formula & space group & system & method & remark & A_iso(¹³⁹La) [MHz] & anisotropic ¹³⁹La hyperfine coupling constant b (A∥ = a + 2b) [MHz] \\
\hline
hexagonal La2O3 & P-3m1 & oxygen–silicon complex (O_{i}–Si_{La}), charge 0, spin 1/2, about C1 symmetry, nucleus: La with 7 O at 2.35 to 2.74 Å, 2.64 Å from the atom with the most spin, mean of 2 alike & DD-PBE0 on HSE06 geometries & this charge is never the stable one; the isotropic part lacks core polarization & -10.9 & -1.16 \\